Calculated properties

formula & functional & remark & result \\
\hline
amorphous Si0.65N0.35 (density 2.564 g/cm³) & r²SCAN+rVV10 & a learned potential made the glass & c_v (harmonic, 500 K) 0.903 J g⁻¹ K⁻¹; c_v (harmonic, 600 K) 0.949 J g⁻¹ K⁻¹ \\
amorphous Si0.52Li0.23B0.16La0.09O1.53 & r²SCAN+rVV10 & a learned potential made the glass; this method failed its lab check; its conductivities tend to be low & κ_AF at room temperature 0.764 W/(m K); α(300 K) 0.379 mm²/s \\
amorphous Si0.14Sb0.15Se0.71 & r²SCAN+rVV10 & a learned potential made the glass & material density 4.252 g/cm³; modulus of elasticity 14.764 GPa; mean coordination 2.473; mean bond length 2.433 Å; ΔE_f -0.220 eV atom⁻¹ \\
amorphous Zn0.6Sn0.23In0.17O1.32 & r²SCAN+rVV10 & a learned potential made the glass & c_v (harmonic, 500 K) 0.491 J g⁻¹ K⁻¹; c_v (harmonic, 600 K) 0.505 J g⁻¹ K⁻¹ \\
amorphous Si0.52Al0.25Zr0.23O1.875 & r²SCAN+rVV10 & a learned potential made the glass & optical relative permittivity ε_opt 2.74; ε_static 7.60 \\
amorphous SiMgOxNy (Si:Mg = 70:30, O:N = 40:60) & r²SCAN+rVV10 & a learned potential made the glass & optical relative permittivity ε_opt 3.42; ε_static 8.78 \\
amorphous Al0.93Si0.07O1.535 & r²SCAN+rVV10 & a learned potential made the glass; this method failed its lab check; its conductivities tend to be low & AF thermal conductivity at 600 K 1.93 W/(m K) \\
amorphous Sn47In44W9 oxide & r²SCAN+rVV10 & a learned potential made the glass & c_v (harmonic, 500 K) 0.420 J g⁻¹ K⁻¹; c_v (harmonic, 600 K) 0.433 J g⁻¹ K⁻¹ \\
amorphous Al0.46Si0.43Y0.06Sr0.05O1.69 & r2SCAN meta-GGA & a learned potential made the glass & formation energy E_f -3.075 eV atom⁻¹ \\
amorphous In0.14Ge0.25Te0.29Se0.32 & r²SCAN with HSE06's shift & a learned potential made the glass; this method failed a lab check: Tauc gap, between like materials & computed Tauc optical gap 0.870 eV \\
amorphous Si90N10 at 2.528 g/cm³ & r²SCAN+rVV10 & a learned potential made the glass & c_v (harmonic, 100 K) 0.281 J g⁻¹ K⁻¹; c_v (harmonic, 150 K) 0.442 J g⁻¹ K⁻¹; c_v (harmonic, 200 K) 0.566 J g⁻¹ K⁻¹; c_v (harmonic, 250 K) 0.654 J g⁻¹ K⁻¹; c_v (harmonic, 300 K) 0.717 J g⁻¹ K⁻¹; c_v (harmonic, 400 K) 0.796 J g⁻¹ K⁻¹ \\
amorphous Ge0.18As0.39Te0.28Se0.15 & r²SCAN with HSE06's shift & a learned potential made the glass; this method failed a lab check: Tauc gap, between like materials & computed Tauc optical gap 0.906 eV \\